Simulation summary

formula	symmetry	system	method	remark	formation energy [eV]
Ba3Mg4Zn4	I-42m	neutral Mg-on-Zn antisite, 33-atom cell, from the pure elements	MS0	doubtful: it includes the strain energy of another functional's geometry	0.35
Sc2SbTe	R3m	neutral vacancy on the scandium sublattice (site 1 of 2), supercell size: 28 atoms, reference: pure elements	DFT (LDA)	doubtful: it includes the strain energy of another functional's geometry	2.02
HfCoSi	Pnma	neutral silicon-on-hafnium antisite defect, supercell size: 24 atoms, reference: pure elements	SevenNet-l3i5 (machine-learned potential)	-	2.23
Y3PtAuAgIn3	P3	neutral platinum self-interstitial, supercell size: 27 atoms, reference: pure elements	DFT (r2SCAN)	-	0.95
WMo2VSe8	P3m1	neutral vacancy on the selenium sublattice (site 5 of 8), supercell size: 36 atoms, reference: pure elements	r2SCAN+rVV10	-	3.19
Nb3W	R-3m	neutral vacancy on the tungsten sublattice, supercell of 32 atoms, under niobium-rich conditions	r2SCAN+SOC	doubtful: it includes the strain energy of another functional's geometry	3.42
CdZn2S2Te	P3m1	neutral vacancy on the cadmium sublattice, supercell size: 24 atoms, reference: pure elements	vdW-DF3-opt2	doubtful: it includes the strain energy of another functional's geometry	2.74
strontium lutetium oxide	Cmcm	neutral lutetium-on-strontium antisite defect, supercell size: 28 atoms, reference: pure elements	DFT (r2SCAN)	-	0.80